Computed values

Formula	Space group	System	Method	Remark	E_surf [J m⁻²]
Sc2BiTe	R-3m	(11-20) surface, 4.2 Å film	r2SCAN	-	0.71
nickel diphosphate	C2/m, monoclinic	(110) face, 14.9 Å film	BEEF-vdW	not the ground state; doubtful: it includes the strain energy of another functional's geometry	0.38
ZrNbRuC	P-6m2, hexagonal	(11-20) face, 6.2 Å film	HSE12s	doubtful: it includes the strain energy of another functional's geometry	2.30
Cu2HgSiSSe3	Cm, monoclinic	(010) face, 4.0 Å film	MS-PBEl	doubtful: it includes the strain energy of another functional's geometry	0.20
MgZr2Pt	P4mm, tetragonal	(110) face, 7.0 Å film	EAM (force field)	-	1.43
NbWMo	C2/m, monoclinic	(001) face, 9.0 Å film	HISS+SOC	doubtful: it includes the strain energy of another functional's geometry	3.51
MgScZnIn	F-43m, cubic	(110) face, 7.2 Å film	LDA	doubtful: it includes the strain energy of another functional's geometry	1.23
YRhSb	F-43m	(110) surface, 11.4 Å film	PET-OMat-S (machine-learned potential)	-	0.96
MnCo	Pmma	(100) surface, 11.6 Å film	CHGNet 0.3.0 (machine-learned potential)	-	1.32
Y2SSe2	Immm	(010) surface, 8.4 Å film	LDA	doubtful: it includes the strain energy of another functional's geometry	0.57
LaPt2Ge	Pnma, orthorhombic	(100) face, 7.6 Å film	PET-OMAD-S (machine-learned potential)	-	1.23
CaScNi2Al4	Amm2, orthorhombic	(010) face, 8.0 Å film	PET-OMat-S (machine-learned potential)	-	1.38
BaHfAs2	R-3m, rhombohedral	(11-20) face, 6.0 Å film	HISS+SOC	doubtful: it includes the strain energy of another functional's geometry	0.96
ordered Mg0.4Cd0.6S0.4Se0.6	Cm, monoclinic	(010) face, 4.2 Å film	HSE06	-	0.34
CoPt2Cu4	Immm	(010) surface, 5.4 Å film	PBEsol	-	2.05
Rb2AgAuH6	I4/mmm	(100) surface, 5.8 Å film	HISS	doubtful: it includes the strain energy of another functional's geometry	0.15
Sr2CuO2ClBr	I4mm, tetragonal	(100) face, 3.9 Å film	r2SCAN	-	0.75
BaY2O2	I4/mmm, tetragonal	(100) face, 7.9 Å film	r2SCAN	-	0.77
Rb2NaLaF6	I4/m, tetragonal	(100) face, 6.3 Å film	r2SCAN	doubtful: it includes the strain energy of another functional's geometry	0.34
MgZn2Al2	I4/mmm, tetragonal	(100) face, 7.7 Å film	PBEsol	-	1.12
Ca2VO4	Pbam, orthorhombic	(010) face, 9.2 Å film	r2SCAN	-	1.44
Co2PdNi	P-6m2, hexagonal	(11-20) face, 3.8 Å film	HSE06	doubtful: it includes the strain energy of another functional's geometry	1.44
LaCuIrGe2	I-4m2, tetragonal	(100) face, 4.2 Å film	rev-vdW-DF2	doubtful: it includes the strain energy of another functional's geometry	1.21
Ru5Co	R32, rhombohedral	(10-10) face, 6.6 Å film	HSE06	doubtful: it includes the strain energy of another functional's geometry	2.33